Simulation summary

transition-state theory on r²SCAN+rVV10 gives the reaction aniline → NHPh* + H* (by N-H scission, opening one of the surface's Si-N bonds) on amorphous Si2N2O with 1.7 NH2, 3.4 OH and 3.4 NH per nm² (1.18 nm² cell, gas at 10 Pa) (remark: this method missed its lab check on sticking probabilities; its edge-sharing tetrahedra may be unusually reactive; one patch of a glass that a learned potential made; the product can fall back, so it assumes a further step that takes 1 s; the slab has a lower form; with estimated vibrations) a log10(net TOF / s⁻¹) at 150 °C, without competing reactions of -11.3, a log10(net TOF / s⁻¹) at 250 °C, without competing reactions of -9.4, a log10(net TOF / s⁻¹) at 350 °C, without competing reactions of -8.3 and a log10(net TOF / s⁻¹) at 450 °C, without competing reactions of -8.8. LAK on r²SCAN geometries predicts that an O atom (bonded to 2 In and 1 Ga; 3.87 Å from the defect) at an O vacancy holding one H (charge +1; as H on metal; the missing O was bonded to 1 In, 1 Ga and 2 Zn; nearest metals Ga at 1.7 Å, Zn at 2.1 Å, In at 2.5 Å, Zn at 2.8 Å and Zn at 3.5 Å) in a-InGaZnO (In:Ga:Zn = 4:2:3) (remark: such values missed their lab check; a learned potential made the glass) has a ¹⁷O quadrupole coupling C_Q (eQV_zz/h) of -3.98 MHz. DFT (r2SCAN) predicts that diffusion of the pair of substitutional As and a vacancy on Si sites along the Σ5 (210)[001] symmetric tilt grain boundary in diamond-cubic Si (charge state q = 0) (remark: not checked against measurements) has a segregation energy with respect to the identical defect in bulk silicon (negative = favourable) of -1.19 eV. r²SCAN + T-matrix and Boltzmann transport gives P on N's site in wurtzite AlN (P63mc) (neutral, 1e20 defects/cm³) (remark: this method missed its lab check) a mean defect scattering rate of 2 THz phonons of 0.29 ns⁻¹, a mean defect scattering rate of 3 THz phonons of 2.2 ns⁻¹, a mean defect scattering rate of 4 THz phonons of 13 ns⁻¹, a mean defect scattering rate of 6 THz phonons of 190 ns⁻¹, a mean defect scattering rate of 8 THz phonons of 96 ns⁻¹ and a mean defect scattering rate of 12 THz phonons of 78 ns⁻¹. DFT (PBEsol) gives substitutional Ti on the Co site in B20 cobalt monosilicide (#198) (remark: not checked against measurements) an Ω_rel of 9.4 Å3, a site-projected magnetic moment at the solute, μ_solute of 0.0 μB, a ΔM_tot (defective minus pristine cell) of 0.0 μB, a slope of the defect formation energy versus biaxial strain in the (001) plane (tensile positive) of -172 meV/% and a strain derivative of the defect formation energy under uniaxial tension along [100] of -62 meV/%. ωB97M-V/SMD//B3LYP-D4 with 12 explicit outer waters predicts that the [CdF₃(OH)(H₂O)₂]²⁻ anion in water (singlet state, octahedral geometry) has a total intrinsic atomic orbital (IAO) charge on the outer waters of -0.62 e. a mean-field microkinetic model on RPBE//rev-vdW-DF2 (worse than guessing on published processes) predicts that thermal ALD of Mo on Mo(110) from Mo(C6H6)2, then NH3, then H2 (doses: 10 Pa for 2 s then 100 Pa for 10 s then 100 Pa for 10 s, with 5 s purges) (remark: this model missed its lab check; the model has no sink for the precursor's carbon, so any that stays limits growth; self-limited growth, with solid Mo2C favoured; growth that counts as self-limited may still rise with the dose) has a net number of Mo atoms deposited per unit area per cycle at 200 °C of 3.4 atoms/nm². DD-PBE0 on r²SCAN geometries predicts that an extra Sn atom in amorphous sp²-bonded BN (charge 0, mean over cells' lowest sites) (remark: not checked against measurements; the glass is a bond-switching model; the guest binds to a flaw of the glass in some cells; an electronic state is unsure; the glass settled further in some cells) has a dissolution energy with respect to a free Sn atom of -2.24 eV. transition-state theory on HSE06-D3(BJ)//r²SCAN+rVV10 predicts that the reaction N-H* + SiMe3(NMe2) → N-SiMe3* + HNMe2 (SiMe3(NMe2) = (dimethylamino)trimethylsilane) on a-Si₃N₄ with 4.3 NH₂/nm² and 4.3 NH/nm² (1.16 nm² supercell, gas pressure 10 Pa) (remark: r2SCAN+rVV10 missed its lab check on sticking probabilities; its edge-sharing tetrahedra may be unusually reactive; one patch of a glass that a learned potential made; the slab has a lower form) has a kB T² d ln k/dT for the reaction from the adsorbed state at 250 °C of 1.34 eV, a log10 of the first-order rate constant for reaction of the adsorbed species, in s⁻¹, at 250 °C of -1.5, a log10(k_rev/s⁻¹) at 250 °C of -4.6 and a log10 of the reaction probability per surface collision at 250 °C of -13.0. hybrid DFT (HSE06) predicts that an O vacancy near the interface of amorphous HfO2 on amorphous InGa3Zn2O8 (5.5 Å into the amorphous HfO2 from interface 2, at a site bonded to 4 Hf) (remark: one site in one model; this method missed its lab check) has an isotropic Hf-177 hyperfine coupling constant of the atom with the largest spin density, charge state +1 of 220.4 MHz. r²SCAN+rVV10 predicts that P42/nmc tetragonal Hf₀.₅Zr₀.₅O₂, La on 12.5% of cation sites, compensating O vacancies on 3.12% of O sites (on a (001) polar-phase template at -2% epitaxial strain, in its own energetically favored orientation, one Hf₁₄Zr₁₄La₄O₆₂ quasirandom configuration) (remark: the tetragonal cell is distorted, and is tetragonal only on average) has a crystallographic density of 8.145 g/cm^3 and an effective polar-mode frequency of 253 cm^-1. vdW-DF2 gives NH adsorbed on bare Cu(111) (coverage 1.14 per nm², intact) a minimum N-Cu distance between adsorbate N and surface Cu of 1.94 angstrom. rev-vdW-DF2 on r²SCAN+rVV10 geometries gives the reaction Si-O + NH3 → Si-NH2 + H-O of one molecule with one Si-O bond in amorphous porous organosilicate (SiCOH) with a 2:3 molar ratio of methyl groups to silicon (Si₂₇C₁₈O₄₅H₅₄ structural model) (r(Si–O) = 1.63 Å, θ(Si–O–Si) = 138°, one bond selected for low E_product, attacked Si CN = 3 (O) + 1 (C), leaving O CN = 2 (Si)) (remark: the same calculation in r2SCAN+rVV10 missed its lab check on reaction energies; the glass is a bond-switching model) a reaction energy relative to the gas-phase molecule and the pristine glass (negative = exothermic) of 0.13 eV. LAK on r²SCAN geometries gives an O atom (bonded to 4 In at 2.16 to 2.41 Å) in amorphous In-Ga-Zn oxide (In:Ga:Zn = 10:1:1) (defect-free, quenched sample 2) (remark: such values missed their lab check; a learned potential made the glass) a ¹⁷O quadrupole coupling C_Q (eQV_zz/h) of -1.42 MHz. DFT (r2SCAN) gives an O atom (bonded to 2 Ga and 1 Zn at 1.84 to 1.97 Å) in a-InGaZnO₄ cooled at a rate of 3 × 10¹² K/s (pristine structure from quench run 5) (remark: such values missed their lab check; a learned potential made the glass) a ¹⁷O quadrupole coupling C_Q (eQV_zz/h) of -4.96 MHz and a quadrupolar asymmetry of 0.71. DFT (r2SCAN) predicts that alumina (#167) (corundum structure, equibiaxial tensile strain in the (101̄0) plane, out-of-plane stress relaxed) has a mean in-plane Cauchy stress at a biaxial strain of 0.8% of 4.22 GPa, a mean in-plane Cauchy stress at a biaxial strain of 2% of 10.2 GPa, a mean in-plane Cauchy stress at a biaxial strain of 4% of 18.9 GPa, a mean in-plane Cauchy stress at a biaxial strain of 6% of 26.1 GPa and a mean in-plane Cauchy stress at a biaxial strain of 8% of 31.8 GPa.